First-principles data

## rhombohedral Cs4SrCl6 [#167], compare: mixture
PBEsol against the same mixture results
energy in PBEsol above the mixture of its competing phases: -16 meV per atom

## Gd3RhPt2Sn3 [P-62m]
PBE results
largest atomic moment: 6.96 μB
magnetisation: 0.00 T
size of the spin polarisation at Fermi level: 0.0 %
lead of parallel spins over the best other order: -2 meV per magnetic atom

## cubic Li4PbO4 [#215]
r2SCAN results
electronic permittivity by r2SCAN: 3.74

## trigonal KFe3CrO7 [#143]
r2SCAN results
largest atomic moment: 3.78 μB
magnetisation: 0.00 T
lead of parallel spins over the best other order: -195.9 meV per magnetic atom

## monoclinic MnCrO5 [#15]
r2SCAN+U results
formation energy: -1.55 eV per atom

## monoclinic Ni3SnP6 [#15]
r2SCAN results
density: 4.84 g/cm³
energy above competing phases: 125 meV/atom
cohesive energy: 4.02 eV/atom

## tetragonal Sr2Mn4GeP3 [#123]
r2SCAN results
largest atomic moment: 3.68 μB
magnetisation: 0.00 T
size of the spin polarisation at Fermi level: 0.0 %
lead of parallel spins over the best other order: -357 meV per magnetic atom

## hexagonal CaYRu4 [#186]
PBE results
formation energy: -0.12 eV per atom

## monoclinic MnCr2O5 [#15]
r2SCAN+U results
formation energy: -2.14 eV per atom

## cubic Rb2SnH6 [#225]
r2SCAN results
formation energy: -0.07 eV per atom

## trigonal Mg5Cr2O7 [#156]
r2SCAN+U results
magnetic moment: 0.00 μB per atom

## hexagonal ErIr3B2 [#191]
PBE results
bulk modulus: 251 GPa

## rhombohedral Ca2SeS [#166]
r2SCAN+rVV10 results
magnetic moment: 0.00 μB per atom

## Na6MgCl8 [Fm-3m]
r2SCAN results
magnetic moment: 0.00 μB per atom

## trigonal LiLuGe2O6 [#163], compare: mixture
LDA results
volume in LDA: 9.83 Å³ per atom
formation energy in LDA: -2.568 eV per atom

## triclinic MnFe2TeSe3 [#1]
r2SCAN results
volume: 26.1 Å³ per atom

## RaThBr6 [Cmme]
r2SCAN+rVV10 results
computed band gap: 3.41 eV

## orthorhombic CaPoF6 [#31]
HSE06 results
computed least direct gap: 6.71 eV
density: 5.65 g/cm³
energy above competing phases: -21 meV/atom

## tetragonal Mn2NiZnC [#123]
r2SCAN results
density: 6.85 g/cm³
energy above competing phases: 76 meV/atom
cohesive energy: 4.13 eV/atom
states at Fermi level: 0.45 per eV per atom

## YbCd2Sb2 [P-3m1]
r2SCAN results
density: 7.49 g/cm³
energy above competing phases: -61 meV/atom
cohesive energy: 2.41 eV/atom
states at Fermi level: 0.17 per eV per atom

## orthorhombic ThTe2Se [#59], spin polarisation off
r2SCAN results
computed least direct gap: 1.00 eV

## orthorhombic FeTiO3 [#71]
r2SCAN+U results
magnetic moment: 0.40 μB per atom

## tetragonal RhCd2 [#123]
r2SCAN results
volume: 20.7 Å³ per atom

## hexagonal MnNiGe [#189]
r2SCAN results
remark: the magnetic order is undecided
magnetic moment: 1.18 μB per atom